[HSE06 ΔSCF on r2SCAN+rVV10 geometries] SH/H-terminated Ge(100)-(2×1) (one of each per dimer, all SH on the same side of the dimer row) (remark: its lab check passed, but had no case like this; a 3p hole stands in for the 3d one): core-level Ge 3d5/2 binding energy (interior line, about 6 Å deep, from the vacuum level, calibrated to one measured line) = 34.25 eV